Simulation summary

| Compound | Case | Theory | Remark | Result |
|---|---|---|---|---|
| Sb-doped polar orthorhombic ZrO₂ (Pca2₁) with Sb on 12.5% of cation sites and charge-compensating vacancies on 3.12% of O sites | stress-free, one Zr₂₈Sb₄O₆₂ SQS, monodomain, 1 = long axis, 3 = polarization direction with fluorite as the nonpolar reference | HSE06 hybrid DFT | not checked against measurements; functionals disagree widely | piezoelectric tensor element e33 -3.79 C/m² |
| wz-AlN with a cation-site Dy concentration of 25% | σ = 0, monodomain, single SQS configuration, Al₃₆Dy₁₂N₄₈ | DFT-LDA | not checked against measurements | piezoelectric tensor element e33 2.02 C/m²; piezoelectric tensor element e31 -0.78 C/m²; piezoelectric tensor element e15 -0.43 C/m²; clamped-film piezoelectric coefficient e31,f -1.76 C/m² |
| polar orthorhombic (Pca21) Hf0.5Zr0.5O2 with Sb on 12.5% of the cation sites and compensating vacancies on 3.12% of the O sites | stress-free, one quasi-random Hf14Zr14Sb4O62 cell, single domain, axis 1 the long one and 3 along the polarization as counted from fluorite | HSE06 hybrid DFT | not checked against measurements; functionals disagree widely | piezoelectric tensor element e33 -3.02 C/m² |
| wurtzite Al₀.₇₅Sc₀.₂₅N in which Si replaces 4.17% of the cations and C replaces 4.17% of the anions | σ = 0, monodomain, single SQS configuration, Al₃₄Sc₁₂Si₂C₂N₄₆ | r2SCAN meta-GGA | not checked against measurements | piezoelectric tensor element e33 2.32 C/m²; piezoelectric tensor element e31 -0.71 C/m²; piezoelectric tensor element e15 -0.24 C/m²; clamped-film piezoelectric coefficient e31,f -1.91 C/m² |
| wz-Al₀.₇₅Sc₀.₂₅N with a cation-site Lu concentration of 2.08% | σ = 0, monodomain, single SQS configuration, Al₃₅Sc₁₂LuN₄₈ | r2SCAN meta-GGA | not checked against measurements | piezoelectric tensor element e33 2.16 C/m²; piezoelectric tensor element e31 -0.68 C/m²; piezoelectric tensor element e15 -0.27 C/m²; clamped-film piezoelectric coefficient e31,f -1.79 C/m² |
| wurtzite GaN with Ca on 8.33% of the cation sites and Hf on 8.33% of the cation sites | (0001) film at 0% biaxial strain, one quasi-random Ga40Ca4Hf4N48 cell, single domain | r2SCAN meta-GGA | not checked against measurements | piezoelectric tensor element e33 1.06 C/m²; piezoelectric tensor element e31 -0.43 C/m²; piezoelectric tensor element e15 -0.29 C/m²; clamped-film piezoelectric coefficient e31,f -0.81 C/m² |
| wurtzite GaN with Mg on 8.33% of the cation sites and Nb on 4.17% of the cation sites | stress-free, one quasi-random Ga42Mg4Nb2N48 cell, single domain | GGA-PBEsol | not checked against measurements | piezoelectric tensor element e33 0.90 C/m²; piezoelectric tensor element e31 -0.42 C/m²; piezoelectric tensor element e15 -0.28 C/m²; clamped-film piezoelectric coefficient e31,f -0.69 C/m² |
| wurtzite Al0.75Sc0.25N with Ti on 18.8% of the cation sites and compensating vacancies on 6.25% of the cation sites | stress-free, one quasi-random Al24Sc12Ti9N48 cell, single domain | r2SCAN+rVV10 | not checked against measurements | piezoelectric tensor element e33 3.55 C/m²; piezoelectric tensor element e31 -0.56 C/m²; piezoelectric tensor element e15 -0.11 C/m²; clamped-film piezoelectric coefficient e31,f -3.94 C/m² |
| polar o-phase HfO₂ (Pca2_1) doped with Y on 6.25% of cation sites, with 1.56% of the O sites vacant for charge compensation and a further 1.56% vacant uncompensated | stress-free, one Hf₃₀Y₂O₆₂ SQS, monodomain, 1 = long axis, 3 = polarization direction with fluorite as the nonpolar reference | r2SCAN+rVV10 | not checked against measurements | piezoelectric tensor element e33 -1.42 C/m²; piezoelectric tensor element e31 -1.23 C/m²; piezoelectric tensor element e32 -1.32 C/m²; piezoelectric tensor element e15 -0.16 C/m²; piezoelectric tensor element e24 0.64 C/m² |
| polar orthorhombic (Pca21) Hf0.5Zr0.5O2 with Lu on 6.25% of the cation sites and compensating vacancies on 1.56% of the O sites | stress-free, one quasi-random Hf15Zr15Lu2O63 cell, single domain, axis 1 the long one and 3 along the polarization as counted from fluorite | HSE06 hybrid DFT | not checked against measurements | piezoelectric tensor element e33 -1.15 C/m²; piezoelectric tensor element e31 -1.57 C/m²; piezoelectric tensor element e32 -1.43 C/m²; piezoelectric tensor element e15 -0.25 C/m²; piezoelectric tensor element e24 0.57 C/m² |
| polar o-ZrO₂ with 12.5% of the cations replaced by Ti | stress-free, one Zr₂₈Ti₄O₆₄ SQS, monodomain, 1 = long axis, 3 = polarization direction with fluorite as the nonpolar reference | r2SCAN+rVV10 | not checked against measurements | piezoelectric tensor element e33 -2.85 C/m²; piezoelectric tensor element e31 -4.27 C/m²; piezoelectric tensor element e32 -3.27 C/m²; piezoelectric tensor element e15 -0.55 C/m²; piezoelectric tensor element e24 0.67 C/m² |
| Al,Ti-codoped polar orthorhombic (Pca2_1) Hf₀.₅Zr₀.₅O₂ with Al on 12.5% and Ti on 6.25% of the cation sites and compensating vacancies on 3.12% of the O sites | stress-free, one Hf₁₃Zr₁₃Al₄Ti₂O₆₂ SQS, monodomain, 1 = long axis, 3 = polarization direction with fluorite as the nonpolar reference | HSE06 hybrid DFT | not checked against measurements; the polar phase is strongly distorted; a more distorted form of the stress-free polar phase is lower | piezoelectric tensor element e33 -2.57 C/m²; piezoelectric tensor element e31 -2.97 C/m²; piezoelectric tensor element e32 -1.48 C/m²; piezoelectric tensor element e15 -0.52 C/m²; piezoelectric tensor element e24 0.18 C/m² |
| Li-Sc co-doped wurtzite ZnO with 25% Li and 25% Sc on the cation sites | σ = 0, monodomain, single SQS configuration, Zn₂₄Li₁₂Sc₁₂O₄₈ | DFT-LDA | not checked against measurements | piezoelectric tensor element e33 2.92 C/m²; piezoelectric tensor element e31 -0.61 C/m²; piezoelectric tensor element e15 -0.29 C/m²; clamped-film piezoelectric coefficient e31,f -3.47 C/m² |
| Mg-Hf co-doped wurtzite AlN with 16.7% Mg and 16.7% Hf on the cation sites | (0001) growth plane, 0% biaxial strain, one quasi-random Al₃₂Mg₈Hf₈N₄₈ simulation cell, free of domain walls | DFT-LDA | not checked against measurements | piezoelectric tensor element e33 2.58 C/m²; piezoelectric tensor element e31 -0.73 C/m²; piezoelectric tensor element e15 -0.32 C/m²; clamped-film piezoelectric coefficient e31,f -2.26 C/m² |
| Sr-doped polar orthorhombic HfO₂ (Pca2₁) with Sr on 3.12% of cation sites and charge-compensating vacancies on 1.56% of O sites | (001) film, 0% biaxial strain, Hf₃₁SrO₆₃ SQS cell, single domain, axis 1 = long axis, axis 3 ∥ P (fluorite reference) | r2SCAN+rVV10 | not checked against measurements | piezoelectric tensor element e33 -1.39 C/m²; piezoelectric tensor element e31 -1.47 C/m²; piezoelectric tensor element e32 -1.54 C/m²; piezoelectric tensor element e15 -0.24 C/m²; piezoelectric tensor element e24 0.55 C/m² |
| wurtzite Al₀.₇₅Sc₀.₂₅N in which Hf replaces 8.33% of the cations and C replaces 8.33% of the anions | σ = 0, monodomain, single SQS configuration, Al₃₂Sc₁₂Hf₄C₄N₄₄ | DFT-LDA | not checked against measurements | piezoelectric tensor element e33 2.90 C/m²; piezoelectric tensor element e31 -0.84 C/m²; piezoelectric tensor element e15 -0.24 C/m²; clamped-film piezoelectric coefficient e31,f -2.76 C/m² |
| polar orthorhombic (Pca21) ZrO2 with Ge on 9.38% of the cation sites | stress-free, one quasi-random Zr29Ge3O64 cell, single domain, axis 1 the long one and 3 along the polarization as counted from fluorite | HSE06 hybrid DFT | not checked against measurements; the polar phase is strongly distorted | piezoelectric tensor element e33 -2.17 C/m²; piezoelectric tensor element e31 -2.72 C/m²; piezoelectric tensor element e32 -2.20 C/m²; piezoelectric tensor element e15 -0.55 C/m²; piezoelectric tensor element e24 1.21 C/m² |
| polar orthorhombic (Pca21) HfO2 with Lu on 12.5% of the cation sites and compensating vacancies on 3.12% of the O sites | stress-free, one quasi-random Hf28Lu4O62 cell, single domain, axis 1 the long one and 3 along the polarization as counted from fluorite | DFT-LDA | not checked against measurements | piezoelectric tensor element e33 -0.71 C/m²; piezoelectric tensor element e31 0.41 C/m²; piezoelectric tensor element e32 -0.95 C/m²; piezoelectric tensor element e15 0.34 C/m²; piezoelectric tensor element e24 0.80 C/m² |
| polar orthorhombic (Pca21) HfO2 with Sc on 18.8% of the cation sites and compensating vacancies on 4.69% of the O sites | stress-free, one quasi-random Hf26Sc6O61 cell, single domain, axis 1 the long one and 3 along the polarization as counted from fluorite | r2SCAN+rVV10 | not checked against measurements; the polar phase is strongly distorted; a more distorted form of the stress-free polar phase is lower; functionals disagree widely | piezoelectric tensor element e33 0.77 C/m² |
| polar orthorhombic (Pca21) Hf0.5Zr0.5O2 with Ce on 12.5% of the cation sites | (111) film at +2% biaxial strain, one quasi-random Hf14Zr14Ce4O64 cell, single domain, axis 1 the long one and 3 along the polarization as counted from fluorite | DFT-LDA | not checked against measurements | piezoelectric tensor element e33 -1.40 C/m²; piezoelectric tensor element e31 -1.49 C/m²; piezoelectric tensor element e32 -1.39 C/m²; piezoelectric tensor element e15 -0.18 C/m²; piezoelectric tensor element e24 0.75 C/m² |
| wurtzite AlN with Gd on 16.7% of the cation sites | (0001) film at -3% biaxial strain, one quasi-random Al40Gd8N48 cell, single domain | r2SCAN meta-GGA | not checked against measurements | piezoelectric tensor element e33 0.95 C/m²; piezoelectric tensor element e31 -0.75 C/m²; piezoelectric tensor element e15 -0.64 C/m²; clamped-film piezoelectric coefficient e31,f -1.08 C/m² |
| wurtzite GaN with Ge on 6.25% of the cation sites and compensating vacancies on 2.08% of the cation sites | stress-free, one quasi-random Ga44Ge3N48 cell, single domain | HSE06 hybrid DFT | not checked against measurements | piezoelectric tensor element e33 0.79 C/m²; piezoelectric tensor element e31 -0.40 C/m²; piezoelectric tensor element e15 -0.30 C/m²; clamped-film piezoelectric coefficient e31,f -0.59 C/m² |
| Mg-Ti co-doped wurtzite AlN with 8.33% Mg and 8.33% Ti on the cation sites | (0001) growth plane, +1% biaxial strain, one quasi-random Al₄₀Mg₄Ti₄N₄₈ simulation cell, free of domain walls | r2SCAN meta-GGA | not checked against measurements | piezoelectric tensor element e33 2.02 C/m²; piezoelectric tensor element e31 -0.52 C/m²; piezoelectric tensor element e15 -0.18 C/m²; clamped-film piezoelectric coefficient e31,f -1.31 C/m² |
| wurtzite AlN with Be on 4.17% of the cation sites and Ge on 4.17% of the cation sites | stress-free, one quasi-random Al44Be2Ge2N48 cell, single domain | HSE06 hybrid DFT | not checked against measurements | piezoelectric tensor element e33 1.47 C/m²; piezoelectric tensor element e31 -0.57 C/m²; piezoelectric tensor element e15 -0.29 C/m²; clamped-film piezoelectric coefficient e31,f -0.98 C/m² |
| wz-Al₀.₆₇Sc₀.₃₃N with a cation-site Y concentration of 16.7% | (0001) growth plane, -3% biaxial strain, one quasi-random Al₂₄Sc₁₆Y₈N₄₈ simulation cell, free of domain walls | r2SCAN+rVV10 | not checked against measurements | piezoelectric tensor element e33 2.02 C/m²; piezoelectric tensor element e31 -0.80 C/m²; piezoelectric tensor element e15 -0.51 C/m²; clamped-film piezoelectric coefficient e31,f -2.05 C/m² |
| polar o-Hf₀.₅Zr₀.₅O₂ with 6.25% of the cations replaced by Ge | (111) film, -1% biaxial strain, Hf₁₅Zr₁₅Ge₂O₆₄ SQS cell, single domain, axis 1 = long axis, axis 3 ∥ P (fluorite reference) | r2SCAN meta-GGA | not checked against measurements | piezoelectric tensor element e33 -1.90 C/m²; piezoelectric tensor element e31 -2.59 C/m²; piezoelectric tensor element e32 -1.95 C/m²; piezoelectric tensor element e15 -0.48 C/m²; piezoelectric tensor element e24 0.88 C/m² |
| wurtzite Al₀.₆₇Sc₀.₃₃N:Be (18.8% of cation sites) with compensating N vacancies (6.25% of N sites) | σ = 0, monodomain, single SQS configuration, Al₂₃Sc₁₆Be₉N₄₅ | HSE06 hybrid DFT | not checked against measurements | piezoelectric tensor element e33 2.72 C/m²; piezoelectric tensor element e31 -0.60 C/m²; piezoelectric tensor element e15 -0.07 C/m²; clamped-film piezoelectric coefficient e31,f -2.48 C/m² |
| polar orthorhombic (Pca21) ZrO₂ with Sr on 6.25% of the cation sites and Mo on 6.25% of the cation sites | stress-free, one Zr₂₈Sr₂Mo₂O₆₄ SQS, monodomain, 1 = long axis, 3 = polarization direction with fluorite as the nonpolar reference | DFT-LDA | not checked against measurements; functionals disagree widely | piezoelectric tensor element e33 -2.34 C/m² |
| Y-doped polar orthorhombic HfO₂ (Pca2₁) with Y on 6.25% of cation sites and charge-compensating vacancies on 1.56% of O sites | (001) film, -2% biaxial strain, Hf₃₀Y₂O₆₃ SQS cell, single domain, axis 1 = long axis, axis 3 ∥ P (fluorite reference) | r2SCAN+rVV10 | not checked against measurements | piezoelectric tensor element e33 -0.84 C/m²; piezoelectric tensor element e31 -0.69 C/m²; piezoelectric tensor element e32 -1.46 C/m²; piezoelectric tensor element e15 0.01 C/m²; piezoelectric tensor element e24 0.74 C/m² |
| Zn-Sn co-doped wurtzite GaN with 16.7% Zn and 16.7% Sn on the cation sites | σ = 0, monodomain, single SQS configuration, Ga₃₂Zn₈Sn₈N₄₈ | HSE06 hybrid DFT | not checked against measurements | piezoelectric tensor element e33 0.89 C/m²; piezoelectric tensor element e31 -0.46 C/m²; piezoelectric tensor element e15 -0.31 C/m²; clamped-film piezoelectric coefficient e31,f -0.70 C/m² |
| Zn-Ti co-doped wurtzite AlN with 8.33% Zn and 8.33% Ti on the cation sites | (0001) growth plane, 0% biaxial strain, one quasi-random Al₄₀Zn₄Ti₄N₄₈ simulation cell, free of domain walls | DFT-LDA | not checked against measurements | piezoelectric tensor element e33 1.92 C/m²; piezoelectric tensor element e31 -0.66 C/m²; piezoelectric tensor element e15 -0.31 C/m²; clamped-film piezoelectric coefficient e31,f -1.40 C/m² |
| wz-ZnO with a cation-site Ca concentration of 33.3% | σ = 0, monodomain, single SQS configuration, Zn₃₂Ca₁₆O₄₈ | DFT-LDA | not checked against measurements | piezoelectric tensor element e33 1.91 C/m²; piezoelectric tensor element e31 -0.66 C/m²; piezoelectric tensor element e15 -0.43 C/m²; clamped-film piezoelectric coefficient e31,f -2.26 C/m² |